{"compound": "an O vacancy with added H near the interface of amorphous Al2O3 on amorphous In3GaZn2O8", "system": "0.4 Å into the amorphous In3GaZn2O8 from interface 1", "method": "HSE", "remark": "one site in one model; not checked against measurements", "binding energy (positive if bound) relative to a free H atom (charge +1 before and after) [eV]": 3.49}
{"compound": "amorphous indium gallium zinc oxide with an atomic ratio of In:Ga:Zn = 2:2:1", "system": "O atom (neighbours In at 2.08 Å (which has 5 O), In at 2.08 Å (6 O), In at 2.11 Å (5 O); 2.6 Å from the defect) at interstitial H (charge -1; as H on metal; nearest metals In at 1.9 Å, In at 2.0 Å, Ga at 2.6 Å, Ga at 3.1 Å and In at 3.1 Å)", "method": "HSE06 ΔSCF on r2SCAN geometries", "remark": "not checked against measurements; a learned potential made the glass; usually not the lowest form at this charge; without the cell's charged background, about 0.2 eV higher per unit of positive charge", "core-level O 1s binding-energy shift (relative to its element's mean in the defect-free film) [eV]": -0.58}
{"compound": "reduced-density amorphous InGaZnO₄ (ρ = 5.53 g cm⁻³)", "system": "Zn atom (bonded to 4 O at 1.91 to 2.09 Å), sample 3, generated by quenching, no defect introduced", "method": "r2SCAN with semicore states", "remark": "such values missed their lab check; a learned potential made the glass; the sign means little, as η is near 1", "quadrupole coupling C_Q of ⁶⁷Zn [MHz]": 28.7}
{"compound": "Cu at the (11-21)[1-100] symmetric tilt grain boundary in hcp Ru", "system": "one solute atom per 0.84 nm²", "method": "r²SCAN", "remark": "only its sign was checked against measurements; the host has moments that may be an artifact", "Rice-Wang change in the work of separation per solute atom (negative if embrittling) (solute at its most stable site on either fracture surface) [eV]": -0.89, "change in the work of separation per area (solute at its most stable site on either fracture surface) [J/m²]": -0.17}
{"compound": "first intermediate in the aqueous oxidation of the Ge-Sn bond of GeF3-SnH3 (a cluster model of GeSn) by peracetic acid", "system": "3 further explicit waters, etchant at 1 mol/L, multistep oxidation; at this point: with the bond whole", "method": "B3LYP-D4/C-PCM", "Ge-Sn distance (bond to the leaving group) [Å]": 2.993}
{"compound": "reaction MoI₄* + H* → MoI₃* + HI* on Si-terminated Mo₅Si₃(110)", "method": "rev-vdW-DF2", "remark": "this method missed its lab check; only an estimate, as no saddle converged", "activation barrier from the separately adsorbed reactants [eV]": 1.38}
{"compound": "amorphous Ga-Zn mixed oxide with a molar Ga-to-Zn ratio of 2:1", "system": "O atom (bonded to 2 Ga and 1 Zn; 3.42 Å from the defect) at interstitial H (charge -1; as H on metal; nearest metals Ga at 1.7 Å, Ga at 1.8 Å, Ga at 3.2 Å, Ga at 3.3 Å and Ga at 3.6 Å)", "method": "r²SCAN", "remark": "not checked against measurements; a learned potential made the glass; usually not the lowest form at this charge; includes a lasting rearrangement of the glass; without the cell's charged background, about 0.2 eV higher per unit of positive charge; with the core hole its sign may differ", "initial-state O 1s binding-energy shift (relative to its element's mean in the defect-free film) [eV]": -0.07, "initial-state O 1s binding-energy shift (relative to the same atom without the defect) [eV]": -0.12}
{"compound": "amorphous In-Zn mixed oxide with a molar In-to-Zn ratio of 1:5", "system": "Zn atom (bonded to 4 O at 1.90 to 2.01 Å), sample 1, generated by quenching, no defect introduced", "method": "r²SCAN", "remark": "such values missed their lab check; a learned potential made the glass", "quadrupole coupling C_Q of ⁶⁷Zn [MHz]": -13.9, "field-gradient asymmetry η": 0.80}
{"compound": "cubic Nb", "space_group": "No. 229", "system": "niobium diffusion via vacancies, matrix self-diffusion", "method": "RPBE on r2SCAN geometries", "remark": "not checked against measurements", "migration barrier (in all three dimensions) [eV]": 0.54}
{"compound": "silanol-terminated SiO₂(101) in the α-cristobalite structure, αOH = 4.9 OH/nm² (single silanols only)", "system": "reaction O-HfCl3* + H2O + H2O → O-HfCl2(OH)* + HCl + H2O (co-reactant's ligand exchange; following O-H* + HfCl4 → O-HfCl3* + HCl; the grafted Hf is bonded to one O and one OH of the surface), lateral cell area of 1.63 nm²", "method": "transition-state theory on rev-vdW-DF2//r2SCAN+rVV10", "remark": "r2SCAN+rVV10 missed its lab check on barriers; a lower path may exist; the products lie above the transition state; the saddle may be that of another motion", "log10 of the rate constant of crossing the barrier in s⁻¹ (from the adsorbed state, 100 °C)": -2.1, "log10 of the rate constant of crossing the barrier in s⁻¹ (from the adsorbed state, 200 °C)": 1.1, "log10 of the rate constant of crossing the barrier in s⁻¹ (from the adsorbed state, 300 °C)": 3.2, "log10 of the rate constant of crossing the barrier in s⁻¹ (from the adsorbed state, 400 °C)": 4.6}
{"compound": "CuAl2", "space_group": "I4/mcm", "system": "Ta migration by the vacancy mechanism, on Al's site, paired with a vacancy of Al", "method": "optB86b-vdW on r2SCAN geometries", "remark": "not checked against measurements; activation energies built on it missed their lab check", "migration barrier (within the (110) plane) [eV]": 1.34, "upper bound on the migration barrier (in all three dimensions) [eV]": 2.88, "top of the highest hop in which the guest moves (above the lowest guest-vacancy pair) [eV]": 1.34}
{"compound": "CH3CH2CHC adsorbed on Si-terminated Mo3Si(110)", "method": "RPBE//rev-vdW-DF2", "remark": "the same calculation in rev-vdW-DF2 missed its lab check", "formation energy (against CH4(g) and H2(g)) [eV]": 4.38}
{"compound": "gas-phase dissociative ionization e⁻ + Hf(NMe2)3(OiPr) → Hf(NMe2)2(OiPr) + NMe2⁺ + 2 e⁻", "method": "r2SCAN-D4//ωB97X-D3(BJ)", "remark": "not checked against measurements; a ground state's spin is unsure; the ion is taken intact, though it has a lower isomer", "thermochemical threshold energy at 0 K [eV]": 12.43}
{"compound": "hydroxylated α-Al₂O₃(0001) (15.3 μ-OH nm⁻²) after F-for-OH substitution at 5.1 nm⁻²", "system": "reaction OH(surface) + HF(g) → F(surface) + H2O(g), A = 1.37 nm² per surface cell", "method": "RPBE//r2SCAN+rVV10", "remark": "not checked against measurements", "mean reaction energy (from zero up to this coverage) [eV]": -0.79, "mean reaction energy (from 0.7 per nm² up to this coverage) [eV]": -0.78}
{"compound": "amorphous Si2N2O with 1.7 NH2, 3.4 OH and 3.4 NH per nm²", "system": "reaction O-H* + PH3 → O-PH2* + H2, 1.18 nm² cell, gas at 10 Pa", "method": "transition-state theory on HSE06-D3(BJ)//r2SCAN+rVV10", "remark": "r2SCAN+rVV10 missed its lab check on sticking probabilities; its edge-sharing tetrahedra may be unusually reactive; one patch of a glass that a learned potential made; the slab has a lower form; with estimated vibrations", "log10 of the rate constant of the reaction from the adsorbed state in s⁻¹ (250 °C)": -15.0}
{"compound": "Si(100)-(2×1):H with H–Si–Si–H dimers", "system": "Ta atom (bonded to H and 5 Cl) of intact adsorbed TaCl5, surface coverage 0.85 nm⁻²", "method": "r2SCAN on r2SCAN+rVV10 geometries", "remark": "less sure, as electrons probably drifted into a level that the hole pulls down", "Bader charge of Ta (with the core hole, counting its charge) [e]": 2.15, "adsorbate's gain of Bader electrons with the core hole (which overstates the charge transfer)": 0.29}
{"compound": "4H-SiC", "space_group": "No. 186", "system": "(P_Si–Oᵢ) defect complex, 4H polytype, +1 charge state, C1 symmetry", "method": "r²SCAN", "remark": "the defect has a further local mode, which wasn't calculated", "bond length O-C (at the defect) [Å]": 1.396, "mean distance from P to 4 C neighbours (for the defect's P) [Å]": 1.801, "net spin moment [μB]": 0}
{"compound": "hydroxyl-terminated MgO(111) with 13.1 bridging OH groups per square nanometer", "system": "surface O atom (bonded to H and 3 Mg, and to Al of the adsorbate; donating 2 H bonds to O; 0.3 Å above the adsorbate-free surface's top heavy atom) beside intact adsorbed AlMe2Cl, surface coverage 1.09 nm⁻²", "method": "r2SCAN+rVV10", "bond length O-H [Å]": 0.98, "shortest bond length O-Mg [Å]": 2.22, "longest bond length O-Mg [Å]": 2.34, "bond length O-Al (to the adsorbate) [Å]": 1.86, "shortest hydrogen-bond length from H to its acceptor (donated to O) [Å]": 1.96}
{"compound": "gas-phase reaction ZrO(OH)₂⁻ → Zr(OH)₂⁻ + O", "method": "ωB97M-V//ωB97X-D3(BJ)", "remark": "not checked against measurements", "dissociation energy at 0 K [eV]": 7.86}
{"compound": "gas-phase dissociative electron attachment e⁻ + BMeI → BI⁻ + CH3", "method": "B2GP-PLYP-D3(BJ)//ωB97X-D3(BJ)", "remark": "not checked against measurements", "thermochemical threshold energy at 0 K [eV]": 2.47}
{"compound": "reaction Ir(acac)* + H* → Ir* + Hacac* on Ir(111)", "system": "Hacac: acetylacetone (enol), acac: acetylacetonate", "method": "r2SCAN+rVV10//rev-vdW-DF2", "remark": "this method puts whole depositions too far uphill", "reaction energy (each species adsorbed separately) [eV]": 0.69}
{"compound": "Si-terminated bare CoSi₂(111) surface (outermost trilayer Si-Co-Si)", "system": "surface Co atom (bonded to H and 7 Si; 0.6 Å below the adsorbate-free surface's top heavy atom) beside reacted HBr (split into Br (on Co and Si) and H (on Co)), surface coverage 0.91 nm⁻²", "method": "r2SCAN ΔSCF on r2SCAN+rVV10 geometries", "remark": "its lab check passed, but had no case like this; its calibration, in a metal, may not carry over; other products may be lower", "core-level Co 2p3/2 binding energy (from the Fermi level, calibrated to one measured line) [eV]": 778.54}
{"compound": "N₂O adsorption on TiN(111) carrying a complete O overlayer in the positions of the next N plane", "system": "molecular adsorbate, areal density 1.08 nm⁻²", "method": "r2SCAN+rVV10", "remark": "an idealized termination; at best metastable, as a reacted form is lower in r2SCAN+rVV10", "shortest nonbonded distance from adsorbate O to surface Ti [Å]": 3.51, "largest change in N-O bond length on adsorption [Å]": 0.001, "largest change in N-N bond length on adsorption [Å]": 0.000}
{"compound": "unmodified molybdenum (110)", "system": "ordered monolayer of the amine C6H7N (R-NH2 → RNH2*, R = phenyl), molecules packed at 3.58 per nm², 1 to a cell", "method": "BEEF-vdW on rev-vdW-DF2 geometries", "remark": "not checked against measurements", "reaction energy per molecule (from the uncoated surface and the gas, negative if favourable) [eV]": -0.46, "work function of the uncoated surface [eV]": 4.79}